First-principles data

InGaP₂ (100) [P-4m2] [zincblende (110)] on a Ge (110) [Fd-3m] substrate by r2SCAN+rVV10 -> work of separation per unit area 2.22 J/m2, shortest nearest-neighbor distance across the interface 2.35 Å, potential step due to the interface dipole 0.0787 eV